DFT results

Ca4HfAs4 [P-3] by r²SCAN -> ΔHf -1.3 eV/atom
orthorhombic Ni2SbP [Pnma] by r²SCAN+rVV10 -> ΔHf -0.4 eV/atom
CaMn2GeN4 [P1] by r²SCAN -> ΔHf -0.6 eV/atom
monoclinic Li2Cu2MgZnCr2O8 [P2/m] by r²SCAN+U -> ΔHf -1.9 eV/atom
monoclinic Cs4Ag2VPS8 [C2] by HSE06 -> ΔHf -1.0 eV/atom
orthorhombic PAt3O4 [Cccm] by r²SCAN+rVV10 -> ΔHf -0.9 eV/atom
rhombohedral Zr3O [R-3] by r²SCAN -> ΔHf -1.5 eV/atom
monoclinic Sr3YFeN4 [P21/m] by r²SCAN -> ΔHf -0.9 eV/atom